| crystal | symmetry | case | method | remark | change in the rigid work of separation per Sc atom (from the pure crystal's) [eV] | peak traction (in rigid separation, estimated at r2SCAN's peak opening) [GPa] | relative change in the peak traction (from the pure crystal's, estimated at r2SCAN's peak opening) [%] |
|---|---|---|---|---|---|---|---|
| GaN | P6<sub>3</sub>mc | (10-10) cleavage through a layer of substitutional Sc on Ga sites, wurtzite structure, 1.51 Sc per nm² or 1 per 4 primitive cells of the plane, neutral cell, cut between atomic planes 1.84 Å apart, with Ga and N outermost on both sides | PBEsol on rescaled r²SCAN geometries | not checked against measurements | -0.45 | 34.7 | -3.9 |